{"compound": "gas-phase dissociative electron attachment e⁻ + BMeF2 → BMeF⁻ + F", "method": "r²SCAN-D4//ωB97X-D3(BJ)", "remark": "not checked against measurements", "reaction threshold energy from thermochemistry at 0 K [eV]": 7.09}
{"compound": "gas-phase reaction e + MnOF → MnF + O⁺ + 2e", "method": "CCSD(T)//ωB97X-D3(BJ)", "remark": "not checked against measurements", "reaction threshold energy from thermochemistry at 0 K [eV]": 17.46}
{"compound": "the gas-phase ion-pair formation e⁻ + OsOCl4 → OsCl4⁺ + O⁻ + e⁻", "method": "r²SCAN-D4//ωB97X-D3(BJ)", "remark": "not checked against measurements", "reaction threshold energy from thermochemistry at 0 K [eV]": 12.14}
{"compound": "gas-phase dissociative ionization e⁻ + BMe2(OCH2CF3) → BMe2 + OCH2CF3⁺ (rearranged) + 2 e⁻", "method": "ωB97M-V//ωB97X-D3(BJ)", "remark": "not checked against measurements", "reaction threshold energy from thermochemistry at 0 K [eV]": 13.73}
{"compound": "gas-phase reaction e + AlF2(NH2) → AlF(NH2) + F⁺ + 2e", "method": "r²SCAN-D4//ωB97X-D3(BJ)", "remark": "not checked against measurements", "reaction threshold energy from thermochemistry at 0 K [eV]": 24.15}
{"compound": "gas-phase dissociative electron attachment e⁻ + MoCp2Br2 → MoCpBr2 + Cp⁻", "method": "B2GP-PLYP-D3(BJ)//ωB97X-D3(BJ)", "remark": "not checked against measurements", "reaction threshold energy from thermochemistry at 0 K [eV]": 1.42}
{"compound": "gas-phase dissociative ionization e⁻ + PHEt → PH⁺ + C2H5 + 2 e⁻", "method": "r²SCAN-D4//ωB97X-D3(BJ)", "remark": "not checked against measurements", "reaction threshold energy from thermochemistry at 0 K [eV]": 12.97}
{"compound": "gas-phase dissociative ionization e⁻ + AlH2(nBu) → AlH2 + nBu⁺ (rearranged) + 2 e⁻", "method": "r²SCAN-D4//ωB97X-D3(BJ)", "remark": "not checked against measurements", "reaction threshold energy from thermochemistry at 0 K [eV]": 10.14}
{"compound": "gas-phase dissociative ionization e⁻ + AlH(OMe) → AlH⁺ + OCH3 + 2 e⁻", "method": "B2GP-PLYP-D3(BJ)//ωB97X-D3(BJ)", "remark": "not checked against measurements", "reaction threshold energy from thermochemistry at 0 K [eV]": 11.61}
{"compound": "gas-phase electron-impact dissociative ionization TiH3(SH) + e⁻ → TiH2(SH)⁺ (rearranged) + H + 2e⁻", "method": "ωB97M-V//ωB97X-D3(BJ)", "remark": "not checked against measurements; unsure, as CCSD(T) disagrees", "reaction threshold energy from thermochemistry at 0 K [eV]": 9.37}
{"compound": "gas-phase dissociative ionization e⁻ + P(tBu)Cl2 → P(tBu)Cl + Cl⁺ + 2 e⁻", "method": "ωB97M-V//ωB97X-D3(BJ)", "remark": "not checked against measurements", "reaction threshold energy from thermochemistry at 0 K [eV]": 16.54}
{"compound": "gas-phase dissociative ionization e⁻ + RuCp(allyl)(CO) → RuCp(CO) + allyl⁺ + 2 e⁻", "method": "ωB97M-V//ωB97X-D3(BJ)", "remark": "not checked against measurements", "reaction threshold energy from thermochemistry at 0 K [eV]": 11.58}
{"compound": "the gas-phase dissociative ionization e⁻ + ScO(OH) → Sc(OH) + O⁺ + 2 e⁻", "method": "r²SCAN-D4//ωB97X-D3(BJ)", "remark": "not checked against measurements", "reaction threshold energy from thermochemistry at 0 K [eV]": 20.64}
{"compound": "reaction RuO3F(g) + e⁻ → RuO3⁻(g) + F(g)", "method": "B2GP-PLYP-D3(BJ)//ωB97X-D3(BJ)", "remark": "not checked against measurements; spin-contaminated", "reaction threshold energy from thermochemistry at 0 K [eV]": -0.04}
{"compound": "the gas-phase dissociative electron attachment e⁻ + BMe2(SiCl3) → BMe(SiCl3) + CH3⁻", "method": "r²SCAN-D4//ωB97X-D3(BJ)", "remark": "not checked against measurements", "reaction threshold energy from thermochemistry at 0 K [eV]": 4.16}
{"compound": "the gas-phase dissociative ionization e⁻ + H2SO4 → SO2(OH)⁺ + OH + 2 e⁻", "system": "parent molecule: sulfuric acid", "method": "CCSD(T)//ωB97X-D3(BJ)", "remark": "not checked against measurements", "reaction threshold energy from thermochemistry at 0 K [eV]": 13.40}
{"compound": "gas-phase dissociative electron attachment e⁻ + In(OiPr) → In + OiPr⁻", "method": "ωB97M-V//ωB97X-D3(BJ)", "remark": "not checked against measurements", "reaction threshold energy from thermochemistry at 0 K [eV]": 1.72}
{"compound": "gas-phase dissociative ionization e⁻ + InMe2(OtBu) → InMe2⁺ + OtBu + 2 e⁻", "method": "PBE0-D3(BJ)//ωB97X-D3(BJ)", "remark": "not checked against measurements", "reaction threshold energy from thermochemistry at 0 K [eV]": 9.09}
{"compound": "gas-phase electron-impact dissociative ionization As(SH) + e⁻ → As⁺ + SH + 2e⁻", "method": "ωB97M-V//ωB97X-D3(BJ)", "remark": "not checked against measurements; an atom's spin-orbit lowering may be too small", "reaction threshold energy from thermochemistry at 0 K [eV]": 12.11}
{"compound": "the gas-phase dissociative ionization e⁻ + SnCl2(NEt2) → SnCl2⁺ + NEt2 + 2 e⁻", "method": "B2GP-PLYP-D3(BJ)//ωB97X-D3(BJ)", "remark": "not checked against measurements", "reaction threshold energy from thermochemistry at 0 K [eV]": 11.05}
{"compound": "gas-phase dissociative ionization e⁻ + C3H6 → allyl + H⁺ + 2 e⁻", "system": "parent molecule: propene, allyl: allyl radical", "method": "ωB97M-V//ωB97X-D3(BJ)", "reaction threshold energy from thermochemistry at 0 K [eV]": 17.15}
{"compound": "gas-phase reaction e + GeOF2 → GeOF + F⁺ + 2e", "method": "r²SCAN-D4//ωB97X-D3(BJ)", "remark": "not checked against measurements", "reaction threshold energy from thermochemistry at 0 K [eV]": 21.95}
{"compound": "gas-phase reaction e + BClBr → BCl + Br⁺ + 2e", "method": "ωB97M-V//ωB97X-D3(BJ)", "remark": "not checked against measurements", "reaction threshold energy from thermochemistry at 0 K [eV]": 14.23}
{"compound": "gas-phase dissociative ionization e⁻ + SH(OEt) → S(OEt)⁺ + H + 2 e⁻", "method": "B2GP-PLYP-D3(BJ)//ωB97X-D3(BJ)", "remark": "not checked against measurements", "reaction threshold energy from thermochemistry at 0 K [eV]": 11.71}